TASK gives N on O's site near the interface of amorphous HfO2 on amorphous SiO2 (0.7 Å into the amorphous HfO2 from interface 1, at a site bonded to 1 Hf + 1 Si) (remark: one site in one model; one charge is only metastable; the glass itself may hold the carrier; not converged with the cell's size; the same calculation in HSE06 missed its lab check) a transition level above valence band of amorphous HfO2 (+3/+2) of -0.95 eV.
DFT-HSE06 predicts that aluminum substituting for silicon with added hydrogen close to the interface of SiO2 with the (0001) and (000-1) faces of 4H-SiC (0.6 Å into the 4H-SiC from interface 1, the Si face, (0001), of 4H-SiC against SiO2) (remark: one site in one model; its depth differs with its charge; not checked against measurements) has a binding energy (positive if bound) relative to a free H atom (charge 0 before and after) of 3.78 eV, a binding energy (positive if bound) relative to a free H atom (Fermi level at the VBM of 4H-SiC) of 3.78 eV, a binding energy (positive if bound) relative to a free H atom (Fermi level at mid-gap of 4H-SiC) of 2.48 eV and a binding energy (positive if bound) relative to a free H atom (Fermi level at the CBM of 4H-SiC) of 0.92 eV.
r2SCAN with half a core hole predicts that an O atom (neighbours Ga at 1.81 Å (which has 4 O), Zn at 1.87 Å (3 O), Zn at 1.98 Å (4 O)) in low-density amorphous InGaZnO4 (5.24 g/cm³) (defect-free, quenched sample 6, 1 eV broadening, energy scale calibrated to ZnO's measured peak) (remark: not checked against measurements; a learned potential made the glass) has a peak cross-section of the O K-edge absorption (the only peak) of 1.41 Mb.
ωB97M-V//r2SCAN+rVV10 gives the reaction ZrH* + F* + SiH4(g) → ZrH2* + SiH3F(g) at the added Zr atom (originally bonded to 6 F) on β-ZrF4(100) with one extra ZrF4 unit (1.54 nm² cell) (remark: not checked against measurements) a reaction energy of the ligand's uptake of 0.65 eV.
HSE06 ΔSCF on r2SCAN geometries predicts that a Ga atom (with a share of the trapped electrons; neighbours O at 1.87, 1.89 and 1.91 Å; nearest metal In at 2.74 Å; 1.62 Å from the defect) at an O vacancy (charge 0; the missing O was bonded to 1 In and 2 Ga; nearest metals Ga at 1.6 Å, Ga at 2.1 Å, In at 2.2 Å, Ga at 3.0 Å and Ga at 3.3 Å) in In-Ga-O in the amorphous phase (In:Ga at. ratio 1:5) (remark: not checked against measurements; a learned potential made the glass) has a core-level Ga 2p binding-energy shift (relative to its element's mean in the defect-free film) of -0.33 eV.
PBEsol on rescaled r2SCAN geometries gives a free-standing 1.39 nm thick (0001) film of Ti [P63/mmc] (6 atomic layers) (remark: functionals differ widely on its moments) a density of states at the Fermi level of 1.32 states/(eV atom).
RPBE//r2SCAN+rVV10 predicts that the etch step (*Ge)2(*GeI)GeI + HF(g) → (*Ge)2GeIF + *GeHI (HF breaking the Ge-Ge dimer bond) on dimer-reconstructed Ge(100)-(2×1) surface with each dimer atom capped by one I (1.28 nm² cell) (remark: not checked against measurements) has an adsorption energy before reaction (negative if bound) of -0.07 eV, a reaction energy (from the separated reactants to the product) of 1.46 eV and a reaction energy (from the separated reactants to the product, at the best site found) of 1.36 eV.
ωB97M-V/C-PCM//B3LYP-D4 predicts that the aqueous cleavage of the Ge-Ge bond of Ge(OH)2-Ge on an edge of a ten-atom cage cut from germanium and capped with H, as on a (100) face (a cluster model of germanium) by F⁻ (3 further explicit waters, etchant at 1 mol/L, associative path) (remark: this method missed its lab check; ωB97M-V's barriers for Ge and SiGe are far above those from measured etch rates) has a Gibbs energy barrier at 25 °C (largest rise from the reactants or any minimum reached first) of 105.1 kJ/mol and a log10 of the Eyring rate per bond in s⁻¹ (25 °C, 1 mol/L of etchant) of -5.6.
DFT-HSE06 gives an O dangling bond (backed by one Si) with added F near the interface of SiO2 on Si(001) (4.0 Å into the amorphous SiO2 from interface 1) (remark: one site in one model) a net spin moment (charge state 0) of 0.00 μB, a length of the F atom's shortest bond, to O (charge state 0) of 1.417 Å and an intrinsic atomic orbital (IAO) charge of the F atom (charge state 0) of -0.13 e.
r2SCAN molecular dynamics predicts that the recoil ejection of HfF from the surface of hydroxylated monoclinic HfO2(-111), with 2.3 terminal OH and 2.3 bridging OH per nm², then modified (OH replaced by F: 3.1 per nm²) (kick along the outward normal to the group HfF as a whole with ligands that it shared with its neighbours, which has 6 Hf-O and 1 F-Hf bonds to the surface and whose Hf lies 2.66 Å below the highest atom, 1.31 nm² cell at 0 K, one trajectory after a recoil of 22.49 eV) (remark: may be off, as the trajectory didn't conserve energy well) has an angle of its flight from the normal (as the HfFO2 comes clear) of 13 degrees, a kinetic energy of its lateral motion (as the HfFO2 comes clear) of 0.17 eV, a kinetic energy of its rotation and vibration (as the HfFO2 comes clear) of 0.54 eV, a kinetic energy of the slab (as the HfFO2 comes clear) of 3.19 eV and a largest displacement in the slab (as the HfFO2 comes clear) of 2.18 Å.
r2SCAN on HSE06 geometries predicts that the aluminum–aluminum complex (Al_Hf–Al_Hf) in HZO [Pc] (polar orthorhombic phase, Hf and Zr in alternate (001) planes, charge -1, spin 1/2, about C1 symmetry, nucleus: Al with 6 O at 1.86 to 2.03 Å, part of the defect, 1.86 Å from the atom with the most spin) (remark: this charge is never the stable one; the isotropic part lacks core polarization) has an isotropic ²⁷Al hyperfine coupling a of -28.2 MHz and an axial ²⁷Al hyperfine coupling b (A∥ = a + 2b) of 1.15 MHz.
r2SCAN+rVV10 predicts that the etch step (*O)3SiF + HF(g) → (*O)2SiF2 + *OH (HF breaking the Si-O back bond, with a neighbouring group of the surface as the proton's relay) on non-crystalline SiO2 with free OH at an areal density of 1.4 nm⁻² (at the Si that starts bonded to F at 1.58, O at 1.63, O at 1.63 and O at 1.65 Å, whose 1.63 Å bond breaks, 1.45 nm² cell) (remark: one patch of a glass that a learned potential made; one site of one small amorphous model; the surface is metastable, as it has a lower form) has a zero-point correction to the adsorption energy before reaction of 0.09 eV.
DFT-HSE06 gives Fe on Ga's site with added H near the interface of Si3N4 on the polar faces of GaN (3.2 Å into the GaN from interface 1, the Ga face, (0001), of GaN against Si3N4) (remark: one site in one model; its depth differs with its charge; this method missed its lab check) an isotropic Fe-57 hyperfine coupling of the atom with the most spin (charge state 0) of -24.1 MHz.
rev-vdW-DF2//r2SCAN+rVV10 gives atomic N adsorbed on zinc-blende ZnS(110), with one H2S for each top Zn, a third of them split into SH and H (coverage 0.82 per nm², reacted: NSH2 (with H2S from the surface, on Zn)) (remark: not checked against measurements; the surface is metastable, as it has a lower form; other products may be lower) a reactive adsorption energy from the gas (negative if exothermic) of -3.69 eV.
CCSD(T)//ωB97X-D3(BJ) gives the gas-phase protolysis AlFI2 + HI → AlI3 + HF a reaction enthalpy at 298 K of 33.1 kJ/mol.
PBEsol ΔSCF on r2SCAN+rVV10 geometries predicts that a C atom (bonded to 3 H and F) of intact adsorbed CH3F on Al2O3(0001) (α phase, clean surface) (coverage 0.73 per nm²) (remark: its lab check passed, but had no case like this; less sure, as electrons probably drifted into a level that the hole pulls down) has a core-level C 1s binding energy (from the vacuum level of the adsorbate-free surface, calibrated to one measured line) of 293.21 eV.
transition-state theory on r2SCAN+rVV10 predicts that the reaction N-SiH(NMe2)2* + NH2 → N-SiH(NMe2)(NMeCH2)* + NH3 (hydrogen abstraction by a radical; following N-H* + SiH(NMe2)3 → N-SiH(NMe2)2* + HNMe2; the grafted Si is bonded to one NH of the surface) on β-Si3N4(0001) slab with 6.0 NH2 and 6.0 NH surface sites per nm² (1.50 nm² cell) (remark: not checked against measurements; a lower path may exist) has a log10 of the rate of crossing the barrier in s⁻¹ (from the gas at 1 Torr, per free site, 100 °C) of 4.9, a log10 of the rate of crossing the barrier in s⁻¹ (from the gas at 1 Torr, per free site, 200 °C) of 4.6, a log10 of the rate of crossing the barrier in s⁻¹ (from the gas at 1 Torr, per free site, 300 °C) of 4.4 and a log10 of the rate of crossing the barrier in s⁻¹ (from the gas at 1 Torr, per free site, 400 °C) of 4.3.
PBEsol (partly with r2SCAN force constants) + T-matrix and Boltzmann transport predicts that P on O's site in rutile SnO2 [P42/mnm] (charge +3, P relaxed off the site, like an interstitial beside a vacancy, no free-carrier scattering, 1e20 defects/cm³) (remark: the same calculation in r2SCAN missed its lab check on dopants that give free carriers; the defect's scattering is probably a little low) has a lattice thermal conductivity at 300 K (perpendicular to c) of 14.8 W/(m K) and a lattice thermal conductivity at 300 K (along c) of 21.2 W/(m K).
DFT-r2SCAN gives W dissolved in trimolybdenum silicide [Pm-3n] (rich limits set by the pure elements or spontaneous vacancies, ignoring other compounds) (remark: not checked against measurements) an equilibrium activation energy of diffusion as an interstitial, from its most stable site (Mo-rich) of 9.01 eV and an equilibrium activation energy of diffusion as an interstitial, from its most stable site (Si-rich) of 9.45 eV.
rev-vdW-DF2//r2SCAN+rVV10 gives the reaction MgCl2(en)* + 2 H* (on O) → Mg vacancy holding 2 H + MgCl2(en)(g) (en = ethylenediamine) at a top Mg atom (originally bonded to 5 O) on MgO (100) surface, no adsorbates (1.41 nm² cell) (remark: not checked against measurements; a state may be metastable) a desorption energy of the etch product of 2.31 eV.
DFT-r2SCAN gives an extra Mg atom in amorphous Ti47N33O20 (relaxed from the largest voids, mean over sites) (remark: a learned potential made the glass) a Bader charge of Mg (at rest) of 1.72 e, a Bader volume of Mg (at rest) of 4.8 Å³, a magnetic moment of Mg (at rest) of 0 μB and a distance from Mg to its nearest atom (at rest) of 1.99 Å.
DFT-HSE06 predicts that silicon-site mercury (Hg_Si) in zinc-blende SiGe [F-43m] (an ordered alloy, charge -1, spin 1/2, about Cs symmetry, nucleus: Ge with 3 Si at 2.37 to 2.38 Å and 1 Hg at 2.63 Å, with the most spin) (remark: sensitive to the k-mesh; the isotropic part lacks core polarization) has a principal ⁷³Ge hyperfine value (smallest in size) of -28.6 MHz, a principal ⁷³Ge hyperfine value (middle in size) of -28.7 MHz and a principal ⁷³Ge hyperfine value (largest in size) of -78.6 MHz.
DD-PBE0 on HSE06 geometries gives silicon-site molybdenum (Mo_Si) in 4H-silicon carbide (4H polytype, charge 0, spin 1, on the quasi-cubic site of Si, about C3v symmetry, nucleus: C with 4 Si at 1.88 to 1.89 Å, 4.86 Å from the atom with the most spin, mean of 3 alike) an isotropic ¹³C hyperfine coupling a of 1.54 MHz, an axial ¹³C hyperfine coupling b (A∥ = a + 2b) of 0.33 MHz and a net spin on the atom (in its Voronoi cell) of 0.004 electrons.
transition-state theory on r2SCAN+rVV10 gives an isolated Au adatom on Pt(100) (remark: this method missed its lab check on barriers; the prefactor is assumed, and may be tenfold off) a rate per path of exchange with a surface atom (25 °C) of 130 s⁻¹, a rate per path of exchange with a surface atom (100 °C) of 14000 s⁻¹, a rate per path of exchange with a surface atom (250 °C) of 3.1e+06 s⁻¹ and a rate per path of exchange with a surface atom (400 °C) of 6e+07 s⁻¹.